At the RPBE on r2SCAN geometries level, a substitutional Ca impurity (Ca<sub>Ta</sub>) in Ta in Im-3m, No. 229 (remark: not checked against measurements; may not be converged with the cell's size) shows a solution energy of Ca relative to bulk Ca of 3.15 eV.
According to r2SCAN on HSE06 geometries, the Sc-Cu pair (Sc<sub>Hf</sub>–Cu<sub>i</sub>) in monoclinic HfO<sub>2</sub> in P2<sub>1</sub>/c, No. 14 (charge +1, spin 1/2, about C1 symmetry, nucleus: O with 1 Cu at 1.93 Å and 3 Hf at 2.15 to 2.21 Å, 1.93 Å from the atom with the most spin) (remark: in a test radical the isotropic part was over 25% off the all-electron value) has an isotropic ¹⁷O HFCC of -44.0 MHz and an anisotropic ¹⁷O hyperfine coupling constant b (A∥ = a + 2b) of -17.7 MHz.
At the optB88-vdW//rev-vdW-DF2 level, CO2 adsorbed on Al/Ru-terminated RuAl(110) (remark: the same calculation in rev-vdW-DF2 missed its lab check on binding energies) shows a harmonic-oscillator adsorption free energy at 10 Pa, 200 °C of 0.46 eV, a harmonic-oscillator adsorption free energy at 10 Pa, 300 °C of 0.69 eV and a harmonic-oscillator adsorption free energy at 10 Pa, 400 °C of 0.92 eV.
According to r2SCAN+rVV10 + transition-state theory with a kT/h prefactor, the •Si≡Si3 defect near the HfO<sub>2</sub>/Si(001) interface (0.6 Å into the Si from interface 1, the upper (001) face of Si against HfO2, total charge 0, reaction: Si-H + H′2 → Si-H′ + HH′) (remark: one path at one site in one model; an end point may not be fully relaxed; more than one step, with one saddle converged; the same calculation in HSE06 missed its lab check) has a log10(k<sub>forward</sub> [s⁻¹]), ZPE included, at 125 °C of -13.2, a log10(k<sub>forward</sub> [s⁻¹]), ZPE included, at 400 °C of -2.3, a common logarithm of the zero-point-corrected back-reaction rate in s⁻¹ at 125 °C of -12.2 and a common logarithm of the zero-point-corrected back-reaction rate in s⁻¹ at 400 °C of -1.7.
At the HSE06 level, Sb substituting for Si (Sb<sub>Si</sub>) in Si<sub>2</sub>N<sub>2</sub>O in Cmc2<sub>1</sub>, No. 36 (μ<sub>tot</sub>(q = 0) = 1 μB, μ<sub>tot</sub>(q = -1) = 0 μB) shows a (0/-) defect level above the top of the valence band of 3.28 eV and a (0/-) defect level below the bottom of the conduction band of 3.32 eV.
At the r²SCAN level, Br migration by the interstitial mechanism in VSi2 in P6222 (at rest Br takes a site of Si and pushes that atom out, at the highest saddle for diffusion within the (001) plane, Br next to 3 V and 2 Si, host Si displaced off the lattice sites) shows a lower vibrational energy ħω of Br perpendicular to the migration path (host atoms fixed) of 29 meV and a higher Br vibrational frequency ħω normal to the jump path in a rigid host lattice of 43 meV.
According to B2GP-PLYP-D3(BJ)//ωB97X-D3(BJ), gaseous Fe(CO)4(PF3) (name: tetracarbonyl(trifluorophosphine)iron) (remark: not checked against measurements; the double hybrid and the other functionals disagree) has a vertical ionization potential of 10.00 eV and an adiabatic ionization potential of 9.50 eV.
According to HSE06 + one-dimensional multiphonon theory, a manganese atom occupying an yttrium lattice site in bixbyite Y2O3 (Y site surrounded by 6 O atoms averaging 2.28 Å away, m_tot(q = +1) = 3 μB, m_tot(q = 0) = 4 μB) (remark: the host also self-traps holes; such values missed their lab check badly, and real capture can be far faster) has a direct non-radiative multiphonon capture cross-section for holes at 300 K, defect initially in charge state 0 of 1.6e-16 cm², a direct non-radiative multiphonon capture cross-section for holes at 150 K, defect initially in charge state 0 of 1.6e-16 cm², a direct non-radiative multiphonon capture cross-section for holes at 450 K, defect initially in charge state 0 of 1.7e-16 cm², a nonradiative hole capture coefficient at 300 K, direct multiphonon emission, for a centre initially in charge state 0 of 1.1e-09 cm³/s and a local Arrhenius activation energy of the cross-section for capturing a hole at charge 0, near 300 K of 0.00 eV.
According to r2SCAN+rVV10, a single Ge adatom on bare α-quartz SiO2(0001), closed by siloxane bridges has a shortest interatomic distance to O at the top of the lowest hopping barrier of 3.08 Å, a height above the topmost atom of the clean surface at the saddle point of the lowest-barrier hop of 2.76 Å, a Bader charge in the transition state (TS) of the easiest hop of 0.03 e and a magnitude of the adatom's Hirshfeld magnetic moment (spin only) at the easiest hop's transition state of 1.87 μ_B.
According to harmonic transition-state theory on rev-vdW-DF2, the reaction Al(N(CH3)2)2I* → Al(N(CH3)2)I* + N(CH3)2* on Al/Cu-terminated η2-CuAl(001) (axes b < c < a) (remark: this method missed its lab check on barriers; the barrier may be too low, as DFT didn't follow the whole path) has a log10 of the rate constant of the forward reaction in s⁻¹ at 200 °C of 2.8, a log10 of the rate constant of the forward reaction in s⁻¹ at 300 °C of 4.7, a log10 of the rate constant of the forward reaction in s⁻¹ at 400 °C of 6.1, a lg(k<sub>rev</sub>/s⁻¹) at 300 °C, site-normalised, unit coverages of 6.3 and a log10 of the reactive sticking probability at 300 °C of 0.0.
According to r2SCAN+rVV10, the short-circuited Au(110)/Pca2_1-Hf<sub>0.5</sub>Zr<sub>0.5</sub>O<sub>2</sub>(001)/Au(110) heterostructure (8 cation layers, ordered cation arrangement, fcc gold pseudomorphic to the film, single ferroelectric domain, abrupt junctions, P relative to centrosymmetric cubic fluorite) (remark: not checked against measurements; the electrode is strained by up to 6.0%; an electrode reconstructed) has a zero-field out-of-plane polarisation of the structure at the film centre, referenced to the cubic fluorite phase of 55.6 μC cm⁻², an electric displacement field at the center of the film of 55.9 μC cm⁻² and an out-of-plane strain ε<sub>33</sub> at the film's midplane (reference: bulk at the same in-plane lattice) of -0.4 %.
At the r²SCAN level, one excess Cr atom in ZrB<sub>2</sub> in P6/mmm, No. 191 (kick-out configuration on an B site) shows a magnetic moment on the Cr atom of 2.23 μ_B, a relaxation volume of 25.4 Å³ and a shortest Cr-B interatomic distance of 1.99 Å.
According to HISS, a near-interface H interstitial at SiO<sub>2</sub> on GaN(1-100) (0.9 Å into the amorphous SiO2 from interface 2, bonded to 1 O at charge +1, bonded to 1 Si at charge -1, Fermi level at the VBM of GaN, against H2 molecules) (remark: one site in one model; its depth differs with its charge; not checked against measurements) has a defect formation energy in charge state -1 of 4.18 eV.
According to HSE06 ΔSCF on r2SCAN+rVV10 geometries, a P atom (bonded to 3 H, and to Ga of the surface) of intact adsorbed PH3 on pristine GaAs(110) (adsorbed at a surface density of 0.74 × 10¹⁴ per cm²) (remark: its lab check passed, but had no case like this) has a P 2p3/2 BE (vs. E<sub>vac</sub> of the adsorbate-free surface, one-point calibration to experiment) of 136.43 eV.
At the ωB97M-V/SMD//B3LYP-D4 level, HF<sub>2</sub>⁻-mediated Si–Ge bond scission in the SiGe model cluster Si(GeH<sub>3</sub>)(SiH<sub>3</sub>)(OH)-GeH<sub>3</sub> in water (1 M etchant, 3 more waters treated explicitly, associative channel) (remark: this method missed its lab check; no saddle was found, so a constrained structure stands in for it) shows an electronic energy of the second transition state (Si–Ge bond breaking) with respect to the isolated reactants of -8.8 kJ mol⁻¹.
At the rev-vdW-DF2 level, Si<sub>3</sub>H<sub>8</sub>_ad → SiH<sub>3</sub>SiH<sub>2</sub>_ad + SiH<sub>3</sub>_ad on Cl-precovered NbSi<sub>2</sub>(10-12) (Si-term., 9.1 Cl_ad/nm²) (1.53 nm² surface supercell) (remark: this method missed its lab check on clean surfaces' barriers; the surface itself rearranges; an adsorbed state may be short-lived; it may split as it lands; the layer has a lower arrangement that the search missed; the layer rearranges into a higher form than its reference, and a lower one may exist; the search may have missed a lower arrangement of the layer; may include a further rebuilding of the surface; getting through the layer probably has a higher barrier; only an estimate, as no saddle converged) shows a forward activation barrier from the adsorbed reactant of 1.53 eV.
According to r2SCAN+rVV10, the band of the antisymmetric Si-N stretch of NH bonded to two Si (one mode per cell) at the reacting site after the step N-H* + MoCl5 → N-MoCl4* + HCl on (0001)-oriented β-Si<sub>3</sub>N<sub>4</sub> with 6.0 NH<sub>2</sub> and 6.0 NH surface species per nm² (1.5 nm² supercell) (remark: such values missed their lab check in r2SCAN+rVV10; other bonds also changed, which the equation doesn't show; the product may have lower forms; less sure, as it couples to atoms that were held) has a harmonic frequency ω of 937 1/cm.
According to DD-r2SCAN, interstitial Ta in wurtzite GaN in P63mc (net spin 1 μB at charge +4 and 0 μB at charge +3, in a metastable form at charge +3) (remark: the same atoms are lower as another defect; an unsure charge correction; such values missed their lab check) has a FWHM at 0 K of the luminescence from electron capture by a centre of charge +4 of 0.32 eV.
According to DD-PBE0, interstitial H in amorphous In-Sn-Zn oxide (In:Sn:Zn = 1:1:1) (150-atom sample no. 3) (remark: a learned potential made the glass; not checked against measurements) has a thermodynamic transition level (+1/-1) below E<sub>C</sub> (most favorable site per charge state, only hydride configurations at q = -1) of -0.80 eV and a trap depth below E<sub>C</sub> of the (+1/-1) level, with the energetically preferred site taken for each charge of -0.08 eV.
At the r2SCAN-D4//ωB97X-D3(BJ) level, the gas-phase ligand exchange SiHBr3 + AlH3 → SiH2Br2 + AlH2Br (remark: not checked against measurements) shows a H(products) − H(reactants) at 298 K of -78.2 kJ mol⁻¹.
According to one-shot HSE06 on r2SCAN+rVV10 orbitals and geometries, a free-standing ZrO<sub>2</sub> slab (parent phase: monoclinic P21/c, orientation: (-111), cation layers: 6) (2×1, bare, 1 Si for Zr per cell (89 Å²), dopants in the topmost cation layer) (remark: the same calculation in r2SCAN+rVV10 missed its lab check) has a ΔE<sub>seg</sub> of Si from the film centre (favourable if < 0) of -1.428 eV per Si.
At the r²SCAN level, an O atom (bonded to 4 Zn; 2.65 Å from the defect) at an O vacancy (charge +2; the missing O was bonded to 5 Zn; nearest metals Zn at 2.3 Å, Zn at 2.3 Å, Zn at 2.4 Å, Zn at 2.6 Å and Zn at 2.7 Å) in gallium zinc oxide (amorphous, 1 Ga per 5 Zn) (remark: not checked against measurements; a learned potential made the glass; includes a lasting rearrangement of the glass; without the cell's charged background, about 0.2 eV higher per unit of positive charge; with the core hole its sign may differ) shows an initial-state contribution to the O 1s binding energy shift from the average over O atoms in the defect-free film of 0.41 eV and a ΔE<sub>B</sub>(O 1s, initial state) with respect to the same site in the defect-free cell of 0.54 eV.
At the optB86b-vdW level, a SnS<sub>2</sub>-supported SnSSe layer (Se-Sn-S upward) in AbC CaB registry (registry given bottom first, anions in caps, strained to a shared lattice constant a) (remark: not checked against measurements; sensitive to the choice of valence shells) shows a ΔE relative to AbC AbC stacking of 85.14 meV per unit cell and a vertical distance between the nearest atomic planes of adjacent layers of 3.719 Å.
According to r2SCAN+rVV10, the reaction SiCl2(g) + CH3* → CH2(SiHCl2)* (insertion in a surface bond) at a surface Si atom on 4H-SiC(11-20) passivated with hydrogen except at the sites involved (H adsorbed on a neighboring C atom, simulation cell of 1.07 nm²) has an equilibrium length of the product's newly created Si-C bond of 1.85 Å and an equilibrium length of the product's newly created Si-H bond of 1.47 Å.